crystal	symmetry	case	method	energy relative to the unstrained cell [meV/atom]	mean in-plane stress, positive in tension [GPa]
ZrNb2CN2	I4/mmm	+1.5% biaxial strain in the (110) plane	MACE-MPA-0 (machine-learned potential)	9.291	8.141
Ga₂InN₃	No. 119	+2% biaxial strain in the (001) plane	GFN1-xTB (tight binding)	4.263	2.359